Computed values

When Co5FeO12 in C2/m is calculated with r2SCAN+U+rVV10, the mean atoms-in-molecules (AIM) charge on Co is 1.65 e, the mean atoms-in-molecules (AIM) charge on Fe is 1.99 e and the mean atoms-in-molecules (AIM) charge on O is -0.85 e.